Simulation summary

CsRbO₂Cl (Cm, no. 8), (010) slab, d_slab = 9.7 Å by mBEEF (remark: doubtful: it includes the strain energy of another functional's geometry) -> surface energy σ 0.20 J m-2
ScZr3In3 (P63/m), (0001) surface, 4.9 Å film by r2SCAN+rVV10 -> surface energy σ 1.39 J m-2